Calculated properties

gaseous InH2Cl, name: chlorodihydridoindium by r2SCAN-D4//ωB97X-D3(BJ) (remark: not checked against measurements) -> first vertical ionization energy 10.31 eV, adiabatic ionisation energy 10.04 eV, electron affinity at the fixed neutral geometry 0.57 eV, adiabatic electron affinity (EA_a) 1.16 eV, anion vertical electron detachment energy (VEDE) 2.02 eV
gaseous Mo(NtBu)(NH2), name: amido(tert-butylimido)molybdenum by B2GP-PLYP-D3(BJ)//ωB97X-D3(BJ) (remark: not checked against measurements; spin-contaminated) -> first vertical ionization energy 7.33 eV, adiabatic ionisation energy 6.57 eV, electron affinity at the fixed neutral geometry 0.65 eV, adiabatic electron affinity (EA_a) 0.78 eV, anion vertical electron detachment energy (VEDE) 0.79 eV
gaseous HfCp2(NH2)2, name: diamidobis(cyclopentadienyl)hafnium by B2GP-PLYP-D3(BJ)//ωB97X-D3(BJ) (remark: not checked against measurements) -> first vertical ionization energy 7.43 eV, adiabatic ionisation energy 7.18 eV
gaseous RuS2, name: ruthenium disulfide by CCSD(T)//ωB97X-D3(BJ) (remark: not checked against measurements; a ground state's spin is unsure; spin-contaminated) -> first vertical ionization energy 8.86 eV
gaseous MoH6, name: molybdenum hexahydride by r2SCAN-D4//ωB97X-D3(BJ) (remark: not checked against measurements) -> first vertical ionization energy 10.54 eV, IP_ad (cation rearranges during geometry optimization) 7.84 eV, electron affinity at the fixed neutral geometry 0.76 eV, adiabatic electron affinity (EA_a) 1.46 eV, anion vertical electron detachment energy (VEDE) 2.59 eV
gaseous SiF(OH)3, name: fluorotrihydroxysilane by r2SCAN-D4//ωB97X-D3(BJ) (remark: not checked against measurements) -> first vertical ionization energy 11.49 eV, adiabatic ionisation energy 10.96 eV
gaseous Ta(tBu)Cl4, name: (tert-butyl)tetrachlorotantalum by PBE0-D3(BJ)//ωB97X-D3(BJ) (remark: not checked against measurements) -> first vertical ionization energy 9.78 eV, adiabatic ionisation energy 7.99 eV, electron affinity at the fixed neutral geometry 1.87 eV, adiabatic electron affinity (EA_a) 2.13 eV, anion vertical electron detachment energy (VEDE) 2.40 eV
gaseous Si(NH2)4, name: tetraaminosilane by ωB97M-V//ωB97X-D3(BJ) (remark: not checked against measurements) -> first vertical ionization energy 9.16 eV, adiabatic ionisation energy 8.48 eV
gaseous HN3, name: hydrazoic acid by ωB97M-V//ωB97X-D3(BJ) -> first vertical ionization energy 10.70 eV, adiabatic ionisation energy 10.59 eV
gaseous SiH3(SMe), name: (methanethiolato)silane by ωB97M-V//ωB97X-D3(BJ) (remark: not checked against measurements) -> first vertical ionization energy 9.21 eV, adiabatic ionisation energy 8.92 eV
gaseous NbCl4, name: niobium tetrachloride by PBE0-D3(BJ)//ωB97X-D3(BJ) (remark: not checked against measurements) -> first vertical ionization energy 8.03 eV, adiabatic ionisation energy 7.77 eV, electron affinity at the fixed neutral geometry 2.16 eV, adiabatic electron affinity (EA_a) 2.55 eV, anion vertical electron detachment energy (VEDE) 2.93 eV
gaseous SeOCl, name: chlorooxoselenium by B2GP-PLYP-D3(BJ)//ωB97X-D3(BJ) (remark: not checked against measurements) -> first vertical ionization energy 9.48 eV, adiabatic ionisation energy 9.42 eV, electron affinity at the fixed neutral geometry 1.77 eV
gaseous Cd(OH)2, name: dihydroxocadmium by PBE0-D3(BJ)//ωB97X-D3(BJ) (remark: not checked against measurements) -> first vertical ionization energy 10.34 eV, adiabatic ionisation energy 10.19 eV, electron affinity at the fixed neutral geometry 0.23 eV, adiabatic electron affinity (EA_a) 0.69 eV, anion vertical electron detachment energy (VEDE) 1.57 eV
gaseous BH2(OH), name: hydroxyborane by ωB97M-V//ωB97X-D3(BJ) (remark: not checked against measurements) -> first vertical ionization energy 11.94 eV, adiabatic ionisation energy 10.95 eV
gaseous Ir(NH2), name: amidoiridium by B2GP-PLYP-D3(BJ)//ωB97X-D3(BJ) (remark: not checked against measurements; not a one-electron transition, so may not be a spectrum's first strong band) -> first vertical ionization energy 8.06 eV
gaseous ZrCpMe, name: (cyclopentadienyl)(methyl)zirconium by ωB97M-V//ωB97X-D3(BJ) (remark: not checked against measurements) -> first vertical ionization energy 5.80 eV, adiabatic ionisation energy 5.72 eV, electron affinity at the fixed neutral geometry 0.29 eV
gaseous HfH(vinyl)3, name: hydridotrivinylhafnium by ωB97M-V//ωB97X-D3(BJ) (remark: not checked against measurements) -> first vertical ionization energy 9.66 eV, IP_ad (cation rearranges during geometry optimization) 6.53 eV, adiabatic electron affinity (AEA) for forming the rearranged anion 0.24 eV, VDE of the rearranged anion 0.49 eV
gaseous Co(CO)(NO)(OH2), name: aqua(carbonyl)(nitrosyl)cobalt by CCSD(T)//ωB97X-D3(BJ) (remark: not checked against measurements) -> first vertical ionization energy 6.99 eV, adiabatic ionisation energy 6.82 eV, electron affinity at the fixed neutral geometry 0.37 eV, adiabatic electron affinity EA_ad (anion fragments into a weakly bound complex) 0.94 eV
gaseous HfBr2, name: hafnium dibromide by CCSD(T)//ωB97X-D3(BJ) (remark: not checked against measurements) -> first vertical ionization energy 8.00 eV, adiabatic ionisation energy 7.50 eV, electron affinity at the fixed neutral geometry 1.34 eV, adiabatic electron affinity (EA_a) 1.44 eV, anion vertical electron detachment energy (VEDE) 1.54 eV
gaseous InH2Me, name: dihydrido(methyl)indium by CCSD(T)//ωB97X-D3(BJ) (remark: not checked against measurements) -> first vertical ionization energy 9.82 eV, adiabatic ionisation energy 8.75 eV, electron affinity at the fixed neutral geometry 0.11 eV, adiabatic electron affinity (EA_a) 0.43 eV, anion vertical electron detachment energy (VEDE) 1.05 eV
gaseous Ba(OH), name: hydroxobarium by PBE0-D3(BJ)//ωB97X-D3(BJ) (remark: not checked against measurements) -> first vertical ionization energy 4.57 eV, adiabatic ionisation energy 4.52 eV, electron affinity at the fixed neutral geometry 0.60 eV, adiabatic electron affinity (EA_a) 0.62 eV, anion vertical electron detachment energy (VEDE) 0.63 eV
gaseous ZrHCl2, name: dichlorohydridozirconium by B2GP-PLYP-D3(BJ)//ωB97X-D3(BJ) (remark: not checked against measurements) -> first vertical ionization energy 8.00 eV, adiabatic ionisation energy 7.63 eV, electron affinity at the fixed neutral geometry 1.04 eV
gaseous Y(SMe)3, name: tris(methanethiolato)yttrium by r2SCAN-D4//ωB97X-D3(BJ) (remark: not checked against measurements) -> first vertical ionization energy 8.01 eV, adiabatic ionisation energy 7.74 eV, electron affinity at the fixed neutral geometry 0.90 eV, adiabatic electron affinity (EA_a) 1.02 eV, anion vertical electron detachment energy (VEDE) 1.14 eV
gaseous BrCl, name: bromine monochloride by CCSD(T)//ωB97X-D3(BJ) (remark: not checked against measurements) -> first vertical ionization energy 10.90 eV, adiabatic ionisation energy 10.86 eV, electron affinity at the fixed neutral geometry 1.02 eV, adiabatic electron affinity (EA_a) 2.46 eV, anion vertical electron detachment energy (VEDE) 3.69 eV
gaseous Ta(OH), name: hydroxotantalum by r2SCAN-D4//ωB97X-D3(BJ) (remark: not checked against measurements) -> first vertical ionization energy 6.59 eV, electron affinity at the fixed neutral geometry 0.53 eV, adiabatic electron affinity (EA_a) 0.69 eV, anion vertical electron detachment energy (VEDE) 0.61 eV
gaseous Ni(O)H, name: hydridooxonickel by CCSD(T)//ωB97X-D3(BJ) (remark: not checked against measurements; a ground state's spin is unsure) -> first vertical ionization energy 10.97 eV, IP_ad (cation rearranges during geometry optimization) 6.43 eV, electron affinity at the fixed neutral geometry 2.85 eV, adiabatic electron affinity (EA_a) 2.95 eV
gaseous Ga(O)Me, name: methyloxogallium by ωB97M-V//ωB97X-D3(BJ) (remark: not checked against measurements) -> first vertical ionization energy 9.44 eV, adiabatic ionisation energy 9.15 eV, adiabatic electron affinity (EA_a) 0.52 eV, anion vertical electron detachment energy (VEDE) 1.47 eV
gaseous CCl2I, name: dichloroiodomethyl radical by r2SCAN-D4//ωB97X-D3(BJ) (remark: not checked against measurements) -> first vertical ionization energy 8.05 eV, electron affinity at the fixed neutral geometry 0.76 eV, adiabatic electron affinity (EA_a) 2.11 eV, anion vertical electron detachment energy (VEDE) 2.98 eV
gaseous AlMe2(Me-amd), name: (N,N'-dimethylacetamidinato)dimethylaluminium by ωB97M-V//ωB97X-D3(BJ) (remark: not checked against measurements) -> first vertical ionization energy 8.03 eV, adiabatic ionisation energy 7.70 eV
gaseous WCl, name: tungsten monochloride by PBE0-D3(BJ)//ωB97X-D3(BJ) (remark: not checked against measurements; includes a large, rough spin-orbit shift) -> first vertical ionization energy 8.16 eV, adiabatic ionisation energy 7.97 eV, electron affinity at the fixed neutral geometry 1.32 eV, adiabatic electron affinity (EA_a) 1.35 eV, anion vertical electron detachment energy (VEDE) 1.42 eV
gaseous Ru(CO)2(NH3), name: amminedicarbonylruthenium by ωB97M-V//ωB97X-D3(BJ) (remark: not checked against measurements) -> first vertical ionization energy 6.61 eV, electron affinity at the fixed neutral geometry 0.31 eV, adiabatic electron affinity (EA_a) 0.46 eV, anion vertical electron detachment energy (VEDE) 0.57 eV
gaseous YEtCl2, name: dichloro(ethyl)yttrium by B2GP-PLYP-D3(BJ)//ωB97X-D3(BJ) (remark: not checked against measurements) -> first vertical ionization energy 8.92 eV, adiabatic ionisation energy 8.01 eV, electron affinity at the fixed neutral geometry 0.69 eV, adiabatic electron affinity (AEA) for forming the rearranged anion 1.05 eV, VDE of the rearranged anion 1.36 eV